Calculated properties

Task: estimate the HSE result for a (001) film of MgRuO4 (about 10 Å thick (on the ordered crystal's own axes), with Se for the outermost O).
Answer: largest single-site spin moment (m_max) 1.457 μ_B

Q: What does MACE-MPA-0 (machine-learned potential) give for orthorhombic In4AlP3As2 (Imm2)?
A: The incompressibility is 67 GPa.

Task: estimate the r2SCAN+rVV10 result for a neutral Se vacancy defect (VSe) (site 2 of 3) in triclinic Pb7S3Se3Te (P1) (28-atom cell, from the pure elements) (remark: doubtful: it includes the strain energy of another functional's geometry).
Answer: defect formation enthalpy ΔHf 2.72 eV

Task: estimate the GGA-PBEsol result for Pt at the Rh position (PtRh) (9-fold site) in hexagonal YRh4Ga6 (P-6m2) (1 in 12).
Answer: ΔE_sub -0.29 eV

Task: estimate the GGA-PBEsol result for a neutral Ag vacancy (next to 6 Ag and 6 Pd) in Pd7Ag5 (Pmm2) (36-atom cell).
Answer: N(E) within ~0.4 eV of EF 0.884 states/eV per atom

Task: estimate the OFR2 result for a neutral O interstitial in Fe2ZrO5 (Cmcm) (48-atom cell).
Answer: net spin magnetisation per cell 0.000 μ_B and largest single-site spin moment (m_max) 3.929 μ_B

Task: estimate the r²SCAN result for Fe at the Ti position (FeTi) (site 1 of 2) in tetragonal HfTi2NbN4 (P4mm) (1 in 8) (remark: doubtful: it includes the strain energy of another functional's geometry).
Answer: ΔE_sub 3.44 eV

Q: What does BEEF-vdW give for a (100) slab of tetragonal EuCuOSe (P4/nmm) (3.9 Å film)?
A: The magnetic moment per atom is 1.58 μ_B/atom.